Calculations on P at an interstitial site (P_i) in Ni3Al [Pm-3m] (most stable site, P next to 6 Ni) with r2SCAN (remark: run without spin, though r2SCAN would give the crystal moments) yield a shortest P-Ni distance of 2.02 Å and a distance of P from the nearest ideal Ni site of 1.76 Å. Calculations on the aqueous oxidation of the Si-Si bond of SiH2F-SiH3 (a cluster model of silicon) by H2O2 with F⁻ (3 further explicit waters, etchant at 1 mol/L, its parts already together, multistep oxidation) with LC-ωPBE-D3(BJ)/SMD//B3LYP-D4 (remark: this method missed its lab check; no saddle was found, so a constrained structure stands in for it) yield a Gibbs energy of the first transition state relative to the separated reactants (Si-O forms and H transfer, 25 °C) of 39.6 kJ/mol. With ωB97M-V/SMD//B3LYP-D4, we obtain for NH4⁺-assisted Ge–Si cleavage by aqueous HF2⁻ in the GeH(SiH3)2-SiH3 model of SiGe (3 further explicit waters, etchant at 1 mol/L, its parts already together, direct path with no adduct) (remark: this method missed its lab check; ωB97M-V's barriers for Ge and SiGe are far above those from measured etch rates) a Gibbs energy barrier at 25 °C (largest rise from the reactants or any minimum reached first) of 175.0 kJ/mol and a log10 of the Eyring rate per bond in s⁻¹ (25 °C, 1 mol/L of preassociated etchant) of -17.9. With r2SCAN on r2SCAN+rVV10 geometries, we obtain for an N atom (in C5H4N; bonded to 2 C, and to Pt of the surface) of reacted pyridine (split into C5H4N (on O and Pt) and H (on Pt)) on 0.25 ML O(fcc)/Pt(111)-(2×2) (coverage 0.94 per nm²) (remark: other products may be lower) a Bader charge of N (ground state) of -1.22 e, a Bader charge of N (with the core hole, counting its charge) of -1.17 e and an adsorbate's gain of Bader electrons with the core hole (which overstates the charge transfer) of 0.63. Calculations on the Mg–C complex (Mg_Si–C_i) in 4H-SiC [P6_3mc] (on the quasi-cubic site of Si, net spin 0 μB at charge 0 and 1 μB at charge -1) with DD-r2SCAN yield a mass-weighted displacement ΔQ between the charge states (0/-1) of 2.44 amu^½ Å and a largest displacement of an atom between the charge states (0/-1) of 0.51 Å. Calculations on an ordered monolayer of the phosphonic acid C10H6F17O3P (R-PO(OH)2 → RPO3H* + ½ H2, R = 1H,1H,2H,2H-perfluorodecyl) on pristine Co(0001) (2.72 molecules per nm², 1 per cell) with rev-vdW-DF2 yield a number of gauche bonds in the tails of 0 per cell, a mean number of bonds to the surface of 3 per molecule and a mean bond length from the molecule's O to the surface's Co of 2.12 Å. With r2SCAN on r2SCAN+rVV10 geometries, we obtain for a C atom (in C5H7O2; bonded to O and 2 C; one of 2 alike) of reacted acetylacetone (enol) (split into C5H7O2 (on Y) and H (on O)) on bare bixbyite Y2O3(111) (coverage 0.52 per nm²) (remark: other products may be lower) a Bader charge of C (ground state) of 0.70 e and a range of the initial-state C 1s shifts over the like atoms (highest less lowest) of 0.09 eV. With r2SCAN, we obtain for 4H-SiC (P63mc) with Se on 6.25% of the Si sites (3.0×10²¹ cm⁻³) (periodic array of neutral dopants, site beside 4 C (quasi-cubic), at the undoped r2SCAN lattice, site symmetry m, no spin-orbit coupling) (remark: not checked against measurements; another form is close in energy, and other methods may prefer it) a shift on doping of the lowest level into which the valence band edge splits of -0.097 eV, a spectral weight of the lowest level into which the valence band edge splits of 43 %, a shift on doping of the second-lowest level into which the valence band edge splits of 0.022 eV and a spectral weight of the second-lowest level into which the valence band edge splits of 38 %. With r2SCAN, we obtain for a Zr substitutional on Si (ZrSi) in TiSi [Pnma] (remark: not checked against measurements) a solution energy (against bulk Zr and bulk Si) of 3.81 eV. With HSE06 + transition-state theory with a kT/h prefactor, we obtain for an N vacancy near the interface of SiO2 on the polar faces of Al0.25Ga0.75N (5.9 Å into the Al0.25Ga0.75N from interface 2, the N face, (000-1), of Al0.25Ga0.75N against SiO2, total charge +1, reaction: the N vacancy + H2 → 2 H on its cations) (remark: one path at one site in one model; the H2 is bound to the site; not checked against measurements) a log10 of the zero-point-corrected reverse rate per second (at 125 °C) of -14.9 and a log10 of the zero-point-corrected reverse rate per second (at 400 °C) of -3.3. Calculations on the etch step (*Ge)GeBr3 + HCl(g) → *GeH + GeBr3Cl(g) (HCl breaking the last Ge-Ge back bond; once the site has reacted with 2 Br2) on Ge(100)-(2×1):Br with one Br per dimer atom (1.28 nm² cell) with r2SCAN+rVV10 (remark: includes the strain of a crowded layer) yield a zero-point correction to the adsorption energy before reaction of 0.03 eV. With r2SCAN, we obtain for a Ga atom (bonded to 4 O; 3.77 Å from the defect) at an O vacancy holding one H (charge -1; as H on metal; the missing O was bonded to 2 In and 1 Ga; nearest metals Zn at 1.6 Å, Ga at 1.7 Å, In at 2.3 Å, In at 2.5 Å and In at 3.7 Å) in amorphous In-Ga-Zn-O (In:Ga:Zn = 1:2:1) (remark: not checked against measurements; a learned potential made the glass; metals trap two of the electrons, and in HSE06 such forms are almost never as stable as charge +1; without the cell's charged background, about 0.2 eV higher per unit of positive charge; with the core hole its sign may differ) an initial-state Ga 1s binding-energy shift (relative to its element's mean in the defect-free film) of -0.16 eV and an initial-state Ga 1s binding-energy shift (relative to the same atom without the defect) of -0.21 eV.